Calculated properties

| compound | method | coherence fraction κ_C/(κ_P + κ_C) at room temperature from r2SCAN BTE calculations [%] | lattice thermal conductivity anisotropy ratio κ_max/κ_min at room temperature (BTE, r2SCAN) | minimum over directions of the r2SCAN lattice thermal conductivity (LTC) at room temperature [W/(m·K)] | mean phonon Γ/ω at room temperature (r2SCAN BTE) [%] | direction-averaged lattice contribution to the thermal conductivity at room temperature from Boltzmann transport theory at the r2SCAN level [W/(m·K)] |
|---|---|---|---|---|---|---|
| trirutile magnesium tantalate | Boltzmann equation in r2SCAN | 8.10 | 1.13 | 6.26 | 3.10 | 6.78 |